He at an interstitial site in hexagonal WC (space group #187) (in equilibrium with helium at 1 bar, assuming no compound precipitates) was studied in r2SCAN meta-GGA (remark: not checked against measurements), where its log10 of the solubility in He atoms per host atom (100 °C) equals -79.7, its log10 of the solubility in He atoms per host atom (400 °C) equals -47.1 and its log10 of the solubility in He atoms per host atom (800 °C) equals -32.1.